Calculated properties

crystal; space group; theory; lattice constant a [Å]; unit-cell parameter b [Å]; c lattice constant [Å]
MoSi3C4; Pmm2; r2SCAN; 3.048; 6.365; 4.537